Calculated properties

Calculations on the reaction O-H* + MoCl5 → O-MoCl4* + HCl at a full inhibitor layer of pivalic acid (bound by tBuCOOH + OH* → C5H9O2* + H2O; 2.8 per nm²) on amorphous SiO2 film surface with an areal OH density of 4.1/nm² (surface cell area 1.45 nm², p = 10 Pa) with transition-state theory on optB88-vdW//r2SCAN+rVV10 (remark: not checked against measurements; one patch of a glass that a learned potential made; the slab has a lower form; with estimated vibrations) yield a log10 of the net rate per site in s⁻¹ at 250 °C, ignoring competing reactions of -8.1, a log10 of the net rate per site in s⁻¹ at 400 °C, ignoring competing reactions of -6.5 and a log10 of the net rate per site in s⁻¹ at 550 °C, ignoring competing reactions of -5.4.
Calculations on the reaction Ru(acac)2(CO)2 → Ru(acac)2(CO)* + CO (Ru(acac)2(CO)2 = bis(acetylacetonato)dicarbonylruthenium) on amorphous MoO3 surface bearing 4.1 OH groups per square nanometer, a model of the native oxide on Mo metal (surface cell area 1.46 nm², p = 10 Pa) with transition-state theory on optB88-vdW//r2SCAN+rVV10 (remark: r2SCAN+rVV10 missed its lab check on sticking probabilities; an upper limit; from a constrained structure, not a true saddle; its electronic state is in doubt; one patch of a glass that a learned potential made; with estimated vibrations) yield a log10 of the net rate per site in s⁻¹ at 150 °C, ignoring competing reactions of -10.0, a log10 of the net rate per site in s⁻¹ at 250 °C, ignoring competing reactions of -8.9, a log10 of the net rate per site in s⁻¹ at 350 °C, ignoring competing reactions of -8.2 and a log10 of the net rate per site in s⁻¹ at 450 °C, ignoring competing reactions of -7.6.
With transition-state theory on HSE06-D3(BJ)//r2SCAN+rVV10, we obtain for the reaction O-H* + BCl3 → O-BCl2* + HCl on amorphous Al2O3 film surface with an areal OH density of 7.2/nm² (surface cell area 1.11 nm², p = 10 Pa) (remark: r2SCAN+rVV10 missed its lab check on sticking probabilities; a lower path may exist; includes a surface proton's move; one patch of a glass that a learned potential made; other bonds change too; the saddle may be that of another motion; the slab has a lower form; with estimated vibrations) a log10 of the net rate per site in s⁻¹ at 150 °C, ignoring competing reactions of 4.3, a log10 of the net rate per site in s⁻¹ at 250 °C, ignoring competing reactions of 4.3, a log10 of the net rate per site in s⁻¹ at 350 °C, ignoring competing reactions of 4.3 and a log10 of the net rate per site in s⁻¹ at 450 °C, ignoring competing reactions of 4.3.
With transition-state theory on rev-vdW-DF2//r2SCAN+rVV10, we obtain for the reaction Ru(tmm)(CO)3 → Ru(tmm)(CO)2* + CO* (Ru(tmm)(CO)3 = tricarbonyl(trimethylenemethane)ruthenium) at a full inhibitor layer of CF3COOH (bound by CF3COOH → C2O2F3* + ½ H2; 6.1 per nm²) on pristine Cu(111) (surface cell area 1.48 nm², p = 10 Pa) (remark: not checked against measurements; a surface atom is drawn up, over an unknown barrier; an unconfirmed saddle; the product can fall back, so it assumes a further step that takes 1 s; with estimated vibrations) a log10 of the net rate per site in s⁻¹ at 150 °C, ignoring competing reactions of -33.2, a log10 of the net rate per site in s⁻¹ at 250 °C, ignoring competing reactions of -29.4 and a log10 of the net rate per site in s⁻¹ at 350 °C, ignoring competing reactions of -26.8.
Calculations on the reaction Hf(NMe2)4 → Hf(NMe2)3* + NMe2* (Hf(NMe2)4 = tetrakis(dimethylamido)hafnium) at a full inhibitor layer of acetylacetone (enol) (bound by Hacac → C5H7O2* + ½ H2; 2.4 per nm²) on pristine Pt(111) (surface cell area 1.67 nm², p = 10 Pa) with transition-state theory on rev-vdW-DF2//r2SCAN+rVV10 (remark: not checked against measurements; from a constrained structure, not a true saddle; other bonds change too; the inhibitors move aside, over an unknown barrier; the product can fall back, so it assumes a further step that takes 1 s; with estimated vibrations) yield a log10 of the net rate per site in s⁻¹ at 150 °C, ignoring competing reactions of -18.3, a log10 of the net rate per site in s⁻¹ at 250 °C, ignoring competing reactions of -18.0 and a log10 of the net rate per site in s⁻¹ at 350 °C, ignoring competing reactions of -18.1.
Calculations on the reaction O-H* + AlMe3 → O-AlMe2* + CH4 (AlMe3 = trimethylaluminium) on TiN(111) terminated by a full O overlayer where the next N plane would sit, with one H per three O (surface cell area 0.93 nm², p = 10 Pa) with transition-state theory on optB88-vdW//r2SCAN+rVV10 (remark: r2SCAN+rVV10 missed its lab check on sticking probabilities) yield a log10 of the net rate per site in s⁻¹ at 150 °C, ignoring competing reactions of 4.5, a log10 of the net rate per site in s⁻¹ at 250 °C, ignoring competing reactions of 4.4, a log10 of the net rate per site in s⁻¹ at 350 °C, ignoring competing reactions of 4.4 and a log10 of the net rate per site in s⁻¹ at 450 °C, ignoring competing reactions of 4.4.
With transition-state theory on optB88-vdW//r2SCAN+rVV10, we obtain for the reaction Mo(CO)6 → Mo(CO)5* + CO* at a full inhibitor layer of 1-hexyne (bound by BuCCH → C6H9* + ½ H2; 5.4 per nm²), less one molecule per cell, on bare W(110) (1.48 nm² cell, gas at 10 Pa) (remark: not checked against measurements; a structure isn't fully relaxed; an upper limit; from a constrained structure, not a true saddle; its electronic state is in doubt; other bonds change too; the final products' energy is unknown; the top may be a constrained point on the way into the layer; the true top may be higher; with estimated vibrations) a log10 of the net rate per site in s⁻¹ at 150 °C, ignoring competing reactions of -23.7, a log10 of the net rate per site in s⁻¹ at 250 °C, ignoring competing reactions of -19.7 and a log10 of the net rate per site in s⁻¹ at 350 °C, ignoring competing reactions of -16.9.
With transition-state theory on HSE06-D3(BJ)//r2SCAN+rVV10, we obtain for the reaction O-[C4H12NSi]* + Zr(NMe2)4 → O-Zr(NMe2)3* + [C4H12NSi]NMe2* (Zr(NMe2)4 = tetrakis(dimethylamido)zirconium) at a full inhibitor layer of bis(dimethylamino)dimethylsilane (bound by SiMe2(NMe2)2 + H* → SiC4H12N* + C2H7N; 2.3 per nm²), less one molecule per cell, on hydroxylated m-ZrO2(-111) slab carrying 4.5 bridging OH per nm² (surface cell area 1.33 nm², p = 10 Pa) (remark: not checked against measurements; an unconfirmed saddle; other bonds change too; the product can fall back, so it assumes a further step that takes 1 s; with estimated vibrations) a log10 of the net rate per site in s⁻¹ at 150 °C, ignoring competing reactions of -37.0, a log10 of the net rate per site in s⁻¹ at 250 °C, ignoring competing reactions of -28.4 and a log10 of the net rate per site in s⁻¹ at 350 °C, ignoring competing reactions of -25.3.
Calculations on the reaction O-H* + Hf(OtBu)4 → O-Hf(OtBu)3* + tBuOH (Hf(OtBu)4 = tetrakis(tert-butoxo)hafnium) at a full inhibitor layer of acetylacetone (enol) (bound by Hacac + OH* → C5H7O2* + H2O; 3.3 per nm²), less one molecule per cell, on amorphous HfO2 film surface with an areal OH density of 6.7/nm² (surface cell area 1.19 nm², p = 10 Pa) with transition-state theory on rev-vdW-DF2//r2SCAN+rVV10 (remark: not checked against measurements; a surface atom is drawn up, over an unknown barrier; an unconfirmed saddle; crowded by its periodic images; one patch of a glass that a learned potential made; with estimated vibrations) yield a log10 of the net rate per site in s⁻¹ at 150 °C, ignoring competing reactions of -22.5, a log10 of the net rate per site in s⁻¹ at 250 °C, ignoring competing reactions of -19.8 and a log10 of the net rate per site in s⁻¹ at 350 °C, ignoring competing reactions of -17.9.
Calculations on the reaction nPrCOOH → C4H7O2* + H* (by O-H scission; nPrCOOH = butanoic acid) on bare Ru(0001) (1.01 nm² cell, gas at 10 Pa) with transition-state theory on optB88-vdW//r2SCAN+rVV10 (remark: r2SCAN+rVV10 missed its lab check on sticking probabilities; assumes that the H is carried off; with estimated vibrations) yield a log10 of the net rate per site in s⁻¹ at 150 °C, ignoring competing reactions of 4.4, a log10 of the net rate per site in s⁻¹ at 250 °C, ignoring competing reactions of 4.4, a log10 of the net rate per site in s⁻¹ at 350 °C, ignoring competing reactions of 4.3 and a log10 of the net rate per site in s⁻¹ at 450 °C, ignoring competing reactions of 4.3.
With transition-state theory on rev-vdW-DF2//r2SCAN+rVV10, we obtain for the reaction Zr(NMe2)4 → ZrC8H24N4* (in which the surface's N-Si bond parts; Zr(NMe2)4 = tetrakis(dimethylamido)zirconium) on amorphous Si3N4 with 4.3 NH2 and 4.3 NH per nm² (1.16 nm² cell, gas at 10 Pa) (remark: this method missed its lab check on sticking probabilities; its edge-sharing tetrahedra may be unusually reactive; one patch of a glass that a learned potential made; other bonds change too; the slab has a lower form; with estimated vibrations) a log10 of the net rate per site in s⁻¹ at 150 °C, ignoring competing reactions of -10.8, a log10 of the net rate per site in s⁻¹ at 250 °C, ignoring competing reactions of -10.0, a log10 of the net rate per site in s⁻¹ at 350 °C, ignoring competing reactions of -9.4 and a log10 of the net rate per site in s⁻¹ at 450 °C, ignoring competing reactions of -9.0.
Calculations on the reaction MoO2Cl2 → MoOCl2* + O* at a full inhibitor layer of N,N-dimethylaniline (bound by PhNMe2 → C8H10N* + ½ H2; 2.0 per nm²) on pristine Mo(110) (surface cell area 1.54 nm², p = 10 Pa) with transition-state theory on rev-vdW-DF2//r2SCAN+rVV10 (remark: not checked against measurements; an unconfirmed saddle; the product can fall back, so it assumes a further step that takes 1 s; with estimated vibrations) yield a log10 of the net rate per site in s⁻¹ at 250 °C, ignoring competing reactions of -4.6, a log10 of the net rate per site in s⁻¹ at 400 °C, ignoring competing reactions of -3.6 and a log10 of the net rate per site in s⁻¹ at 550 °C, ignoring competing reactions of -3.0.
With transition-state theory on ωB97M-V//r2SCAN+rVV10, we obtain for the reaction O-H* + MoOF4 → O-MoOF3* + HF on amorphous WO3 slab with a surface OH density of 4.1 per nm², modeling the native oxide on tungsten (surface cell area 1.46 nm², p = 10 Pa) (remark: r2SCAN+rVV10 missed its lab check on sticking probabilities; an unconfirmed saddle; an upper limit; one patch of a glass that a learned potential made; with estimated vibrations) a log10 of the net rate per site in s⁻¹ at 150 °C, ignoring competing reactions of 4.1, a log10 of the net rate per site in s⁻¹ at 250 °C, ignoring competing reactions of 3.7, a log10 of the net rate per site in s⁻¹ at 350 °C, ignoring competing reactions of 3.3 and a log10 of the net rate per site in s⁻¹ at 450 °C, ignoring competing reactions of 3.0.
Calculations on the reaction [C2H3O2]* + MoO2Cl2 → Cl* + [C2H3O2]MoO2Cl* at a full inhibitor layer of acetic acid (bound by AcOH → C2H3O2* + ½ H2; 6.8 per nm²), less one molecule per cell, on pristine Co(0001) (surface cell area 1.47 nm², p = 10 Pa) with transition-state theory on optB88-vdW//r2SCAN+rVV10 (remark: not checked against measurements; a lower path may exist; from a constrained structure, not a true saddle; the product can fall back, so it assumes a further step that takes 1 s; the top may be a constrained point on the way into the layer; with estimated vibrations) yield a log10 of the net rate per site in s⁻¹ at 250 °C, ignoring competing reactions of 0.8, a log10 of the net rate per site in s⁻¹ at 400 °C, ignoring competing reactions of -2.3 and a log10 of the net rate per site in s⁻¹ at 550 °C, ignoring competing reactions of -4.3.